Calculations on S on the Si site at the coincidence interface between tetragonal MoSi₂(110) and N-terminated TaN(0001) in the WC structure (substituting on the most compressed Si site, one solute atom per 0.71 nm², matched at 4:9 surface cells, rotated by 0.1°, TaN strained by 2.8% and 2.5%) with r2SCAN (remark: not checked against measurements; an idealized interface, with no sites tried inside the TaN; the solute relaxes over 1 Å off that site) yield an energy of the segregated solute minus that of the solute on a substitutional site in bulk MoSi₂ of 0.11 eV.